Calculated properties

Crystal, System, Functional, Remark, "Apparent activation barrier, referenced to the gas-phase reactant [eV]"
N2H4* → 2 NH2* reaction on the (211) facet of Ir carrying 1.6 EtCp ligands per nm², 1.82 nm² cell, RPBE//rev-vdW-DF2, any barrier to entering the layer is left out, -0.61
reaction Rh(acac)(CO)2* → Rh(CH3C(O)CHC(CH2)O)(CO)2* + H* on Rh(211) precovered with 5.6 Al per nm², "1.78 nm² cell, acac: acetylacetonate", RPBE//rev-vdW-DF2, -, -1.56